Simulation summary

GaAlAsSb (R3m), -0.8% biaxial strain in the (0001) plane by GGA-PBE => a-axis lattice constant 4.188 Å, lattice parameter c 20.81 Å, ρ 4.624 g/cc, mean nearest-neighbor separation 2.533 Å, shortest Ga nearest-neighbour distance 2.493 Å, first-shell Ga bond distance (max.) 2.615 Å
Mn2SeSO8 (No. 38), -1% biaxial strain parallel to (001) by r²SCAN => a-axis lattice constant 6.716 Å, lattice parameter b 5.389 Å, lattice parameter c 8.243 Å, ρ 3.885 g/cc, mean nearest-neighbor separation 1.650 Å, shortest Se nearest-neighbour distance 1.634 Å